First-principles data

HfCuGaAl (Pmmm), Zn substituting for Ga, 1 in 8 by r2SCAN => electronic density of states near the Fermi level (within about 0.4 eV) 0.355 states/eV per atom
tetragonal MgPt$_5$As (No. 123), point defect Cd$_{\mathrm{Mg}}$, 1 of 4 replaced by PBEsol => electronic density of states near the Fermi level (within about 0.4 eV) 0.453 states/eV per atom
monoclinic Sn$_3$Ge$_7$Si$_2$ (No. 5), point defect Va$_{\mathrm{Ge}}^{×}$ (site 6 of 6), 36-atom supercell by HSE12s => electronic density of states near the Fermi level (within about 0.4 eV) 0.154 states/eV per atom
hexagonal Zr$_5$CoPb$_3$ (No. 193), point defect Cu$_{\mathrm{Co}}$, 1 of 4 replaced by r2SCAN => electronic density of states near the Fermi level (within about 0.4 eV) 0.826 states/eV per atom
LaYPd5Ga2 (P4/mmm), neutral La-on-Y antisite, 36-atom cell by r2SCAN => electronic density of states near the Fermi level (within about 0.4 eV) 0.489 states/eV per atom
tetragonal Ta$_3$Mo$_5$ (No. 123), point defect W$_{\mathrm{Mo}}$ (next to 2 Mo and 6 Ta), 1 of 20 replaced by r2SCAN => electronic density of states near the Fermi level (within about 0.4 eV) 0.546 states/eV per atom
monoclinic Zr$_4$BN$_2$ (No. 11), point defect P$_{\mathrm{N}}$, 1 of 8 replaced by r2SCAN => electronic density of states near the Fermi level (within about 0.4 eV) 0.403 states/eV per atom
Sr3Ta2TiO9 (P-3m1), neutral Sr vacancy (site 1 of 2), 45-atom cell by LDA => electronic density of states near the Fermi level (within about 0.4 eV) 0.199 states/eV per atom